At the PBE+D3(BJ) level, a neutral sulfur vacancy defect in TaWS₂Se₂ [P6̄m2, No. 187] (simulation box of 24 atoms) shows a density of states within about 0.4 eV of the Fermi level of 0.456 states/eV per atom. At the GGA-PBEsol level, Cr3Si-type Nb₃Si (remark: doubtful: the average over energy may be far from the value at the Fermi level itself, and can even change the other way) shows a density of states within about 0.4 eV of the Fermi level of 1.012 states/eV per atom. At the r²SCAN level, Zn substituting for Co in fluorite-type CoSi2 [Fm-3m] (1 in 8) shows a density of states within about 0.4 eV of the Fermi level of 0.221 states/eV per atom. At the vdW-DF-cx level, substitutional barium on the strontium site in SrCa₅ [C2/m, No. 12] (1 of 6 replaced) shows a density of states within about 0.4 eV of the Fermi level of 1.124 states/eV per atom. At the DFT-LDA level, PtNiSi2 [P4mm] shows a density of states within about 0.4 eV of the Fermi level of 0.251 states/eV per atom. According to AM05, a neutral zinc vacancy defect in LaTh₃Zn₂ [Fmm2, No. 42] (simulation box of 24 atoms) has a density of states within about 0.4 eV of the Fermi level of 1.242 states/eV per atom. According to GGA-PBEsol, fcc Au (remark: doubtful) has a density of states within about 0.4 eV of the Fermi level of 0.260 states/eV per atom. At the r²SCAN level, Cu substituting for Ni (site 6 of 6) in Ti2TaNi6Pt3 [Pmm2] (8.33% Cu) shows a density of states within about 0.4 eV of the Fermi level of 0.681 states/eV per atom. At the GGA-PBEsol level, F substituting for C in alpha-Ta2C [P-3m1] (1 in 9) shows a density of states within about 0.4 eV of the Fermi level of 0.383 states/eV per atom. At the GGA-PBE level, Bi substituting for Si (next to 5 Co, 2 Ru and 6 Si) in RuCo3Si4 [R3] (12.5% Bi) shows a density of states within about 0.4 eV of the Fermi level of 0.489 states/eV per atom, a spin polarisation near the Fermi level of -13.84 %, a net spin moment of the cell of 1.009 μB and a largest spin moment on one atom of 0.458 μB. At the GGA-PBE level, substitutional tellurium on the antimony site (site 1 of 5) in In₄GaSb₅ [R3m, No. 160] (Te doping level: 20%) (remark: doubtful) shows a density of states within about 0.4 eV of the Fermi level of 0.272 states/eV per atom. According to r²SCAN+rVV10, Ti₂MoWGe₄Si₄ [C2, No. 5] has a density of states within about 0.4 eV of the Fermi level of 0.345 states/eV per atom. According to DFT-LDA, substitutional platinum on the manganese site in MnVO₄ [Cmmm, No. 65] (1 of 4 replaced) has a density of states within about 0.4 eV of the Fermi level of 0.476 states/eV per atom, a spin polarisation near the Fermi level of -29.38 % and a largest spin moment on one atom of 2.331 μB. At the r²SCAN level, α-Cr (remark: doubtful) shows a density of states within about 0.4 eV of the Fermi level of 0.676 states/eV per atom. At the r²SCAN level, B substituting for Si (site 2 of 2) in VSiC2 [P3m1] (1 in 8) (remark: doubtful: the average over energy may be far from the value at the Fermi level itself, and can even change the other way) shows a density of states within about 0.4 eV of the Fermi level of 0.358 states/eV per atom. At the RPBE level, neutral antisite niobium on the tungsten sublattice in NbWO₄ [Cmmm, No. 65] (simulation box of 24 atoms) shows a density of states within about 0.4 eV of the Fermi level of 0.426 states/eV per atom.